Calculated properties

tetragonal Lu2OsPd [P4/mmm, no. 123] | DFT (r2SCAN) | enthalpy of formation -0.69 eV atom⁻¹
orthorhombic V5GaC2 [Immm, no. 71] | DFT (r2SCAN) | enthalpy of formation -0.48 eV atom⁻¹
monoclinic Ti3Pd4As4 [Pm, no. 6] | DFT (r2SCAN) | enthalpy of formation -0.74 eV atom⁻¹
trigonal LaMgPd2Si2 [P-3m1, no. 164] | DFT (r2SCAN) | enthalpy of formation -0.82 eV atom⁻¹